Calculated properties

Calculations on iron diselenide (FeSe$_{2}$) in P-3m1 with DFT-LDA (remark: not the ground state) yield a DOS near E$_{F}$ (about ±0.2 eV) of 1.049 states/eV per atom, an average band velocity magnitude at E$_{F}$ of 2.042 10⁵ m/s, an electron spin polarization in an energy window around E$_{F}$ of -58.04 % and a largest single-site spin moment (m$_{max}$) of 1.314 μ_B. With PET-OMAD-S (machine-learned potential), we obtain for Zr$_{2}$Ga$_{3}$Al$_{3}$ in P-4m2 a formation energy per atom of -0.50 eV atom⁻¹.